Calculated properties

When 1T-Li2NiO2 (FM configuration) is calculated with PBEsol+SOC, the maximum local spin moment is 1.497 μB and the maximum absolute local orbital moment is 0.135 μB.

When BaMnSb2O8 in C2/m, monoclinic (UUD spin structure) is calculated with GGA-PBEsol, the maximum local spin moment is 2.655 μB and the relative total energy (ferromagnetic start = 0) is -11.88 meV per Mn atom.